Calculated properties

LiCaSn(11-20) surface (No. 187), d_slab = 7.3 Å
functional: mBEEF
calculated band-gap energy: 0.0 eV

FePdNi3(100) surface (No. 2), d_slab = 8.2 Å
functional: DFT (r2SCAN)
surface energy σ: 2.2 J/m^2

V2Fe3Si(10-10) surface (No. 194), d_slab = 12.0 Å
functional: DFT-PBEsol
remark: doubtful
work function φ: 4.7 eV

CaSnF6 (Fm-3m), (001) surface, 12.7 Å film
functional: DFT-PBEsol
surface energy σ: 0.3 J/m^2

Li4Mg4BiAs3 (P-43m)
functional: DFT-PBEsol
formation enthalpy: -0.6 eV/atom

K2NaNbSe4(100) surface (No. 121), d_slab = 12.0 Å
functional: hybrid DFT (HSE06)
calculated band-gap energy: 2.5 eV

Fe5Co2Pd2Ni (No. 123), substitutional manganese impurity at the iron site (MnFe) (next to 4 Co, 4 Fe and 4 Pd), dopant: Mn, 20%
functional: r²SCAN+SOC
electronic density of states near the Fermi level (within about 0.4 eV): 0.598 states/eV per atom
net spin magnetic moment per cell: 20.7 μB
largest local magnetic moment (spin contribution): 3.728 μB
maximum absolute local orbital moment: 0.063 μB

CuAu-type NbIr
functional: rev-vdW-DF2
electronic density of states near the Fermi level (within about 0.4 eV): 0.854 states/eV per atom

fcc iron (No. 225), substitutional antimony atom (SbFe), 1 of 27 replaced
functional: hybrid DFT (HSE06)
substitution energy: 0.0 eV

HfTiS2Se2 (C2/m), sheet, 2 layers
functional: rVV10
remark: doubtful: the gap is so narrow that the bands may be crossed or inverted
calculated smallest direct gap: 0.043 eV

HfZrN (No. 156)
functional: DFT-PBEsol
formation enthalpy: -1.3 eV/atom

Ti2WMoS8 (No. 44), neutral sulfur vacancy defect (VS) (site 1 of 4), 24-atom supercell, elemental reference states
functional: HSE06+D3(BJ)
remark: doubtful: it includes the strain energy of another functional's geometry
energy of formation: 4.2 eV